{"formula": "InGaSbCl", "sg": "P3m1", "case": "at 2 GPa", "xc": "rev-vdW-DF2", "ΔV/V0 [%]": -16.74}
{"formula": "Pb₅STe₄", "sg": "#139", "case": "at p = 1.5 GPa", "xc": "DFT-PBE", "ΔV/V0 [%]": -3.446}
{"formula": "HfZr₂CN₂", "sg": "#156", "case": "at p = 6 GPa", "xc": "DFT-PBE", "ΔV/V0 [%]": -2.305}
{"formula": "PbAl₂HfO₆", "sg": "#123", "case": "at p = 4 GPa", "xc": "DFT-PBEsol", "ΔV/V0 [%]": -1.820}
{"formula": "Mg₂SnZnO₄", "sg": "#107", "case": "at p = 2 GPa", "xc": "DFT-PBEsol", "ΔV/V0 [%]": -2.140}
{"formula": "Al2NP", "sg": "P3m1", "case": "at 20 GPa", "xc": "DFT-PBE", "ΔV/V0 [%]": -12.87}
{"formula": "Ba₂BiTaO₆", "sg": "#123", "case": "at p = 6 GPa", "xc": "DFT-PBE", "ΔV/V0 [%]": -4.826}
{"formula": "MoCo₃GeSi₃", "sg": "#146", "case": "at p = 4 GPa", "xc": "DFT-PBEsol", "ΔV/V0 [%]": -1.889}
{"formula": "IrCo2", "sg": "P-3m1", "case": "at 5 GPa", "xc": "DFT-PBEsol", "remark": "not the ground state", "ΔV/V0 [%]": -1.776}
{"formula": "La₄N₂O₃", "sg": "#187", "case": "at p = 3 GPa", "xc": "DFT-PBE", "ΔV/V0 [%]": -2.655}
{"formula": "Sr2HfSnO6", "sg": "P4/mmm", "case": "at 16 GPa", "xc": "DFT-PBE", "ΔV/V0 [%]": -8.217}
{"formula": "Pb₂HfSnO₆", "sg": "#123", "case": "at p = 5 GPa", "xc": "DFT-PBE", "ΔV/V0 [%]": -2.921}
{"formula": "Sn2Ge2Se3Te", "sg": "P4/mmm", "case": "at 0.5 GPa", "xc": "DFT-r2SCAN", "ΔV/V0 [%]": -0.920}
{"formula": "Sn₃Ge₃As₈", "sg": "#166", "case": "at p = 0.5 GPa", "xc": "DFT-r2SCAN", "ΔV/V0 [%]": -0.813}
{"formula": "InTaO₂", "sg": "#166", "case": "at p = 15 GPa", "xc": "DFT-PBEsol", "ΔV/V0 [%]": -18.28}
{"formula": "Hf₄ZrN₅", "sg": "#166", "case": "at p = 10 GPa", "xc": "DFT-PBEsol", "ΔV/V0 [%]": -3.205}
{"formula": "SnCSi2O8", "sg": "P3m1", "case": "at 3 GPa", "xc": "DFT-PBEsol", "ΔV/V0 [%]": -2.052}
{"formula": "lithium niobite (LiNbO₂)", "case": "at p = 4.5 GPa", "xc": "DFT-r2SCAN", "ΔV/V0 [%]": -2.652}
{"formula": "Cu₂ZnSnO₄", "sg": "#99", "case": "at p = 2 GPa", "xc": "r2SCAN+D3(BJ)", "ΔV/V0 [%]": -5.366}
{"formula": "YHfZr₃AlN₂", "sg": "#156", "case": "at p = 10 GPa", "xc": "DFT-PBEsol", "ΔV/V0 [%]": -6.997}
{"formula": "layered perovskite Sr₂MoO₄", "sg": "#139", "case": "at p = 3 GPa", "xc": "DFT-PBEsol", "ΔV/V0 [%]": -1.911}
{"formula": "SrPbTi₂O₆", "sg": "#121", "case": "at p = 4 GPa", "xc": "DFT-PBEsol", "ΔV/V0 [%]": -2.034}
{"formula": "CrReO₆", "sg": "#123", "case": "at p = 2.5 GPa", "xc": "DFT-PBE", "ΔV/V0 [%]": -1.160}
{"formula": "Lu₄Ti₃O₁₂", "sg": "#148", "case": "at p = 8 GPa", "xc": "DFT-r2SCAN", "ΔV/V0 [%]": -4.393}